Calculated properties

Within PET-OMat-S (machine-learned potential), PtAg5 (P-62m) is found to have a G_H of 29.88 GPa, an aggregate Young's modulus Y (VRH) of 82.00 GPa, an elastic stiffness constant C11 of 147.9 GPa, an elastic stiffness constant C12 of 93.31 GPa, an elastic stiffness constant C13 of 75.63 GPa and an elastic stiffness constant C33 of 175.3 GPa.
MgAu2AgAl2 (P-3m1) was studied in OFR2, where its ΔE_f equals -0.37 eV/atom.
KSnAs (R3m) was studied in MACE-MPA-0 (machine-learned potential), where its elastic stiffness constant C44 equals 13.35 GPa, its Poisson's ratio from the Hill-averaged bulk and shear moduli equals 0.245, its longitudinal sound velocity v_l (polycrystalline) equals 3.386 km/s, its polycrystalline transverse sound velocity equals 1.969 km/s and its Debye temperature from elastic constants equals 205.9 K.
Y3Au2Ga (P4/mmm) (+1.5% uniaxial strain along [100]) was studied in PBEsol, where its cell volume per atom equals 22.4 A^3/atom.
Within AM05, CsLaTe2O8 (P-3m1) is found to have an electron band mass of 0.76 mₑ.
Ru2Pt (P6_3/mmc) was studied in r2SCAN, where its mass per unit volume equals 15.55 g/cc, its average nearest-neighbor distance equals 2.616 Å, its cell length a equals 2.729 Å, its lattice parameter c equals 13.16 Å and its mean Pt-site bond distance (CN = 12) equals 2.750 Å.
Within optB88-vdW, iodine(I) chloride (ICl) (Cmcm) (remark: doubtful: it relaxed to a cell whose proportions differ from the given one's by over 8%) is found to have a lowest zone-centre optic mode frequency (negative when imaginary) of 48.55 cm-1.
Within PBEsol, Ca2Au (Cmce) (-1% strain applied along the [100] axis) is found to have a DOS within ~0.2 eV of E_F of 0.786 states/eV per atom, an elastic strain energy of 0.300 meV atom⁻¹ and a σ_uniaxial (tensile > 0) of -0.143 GPa.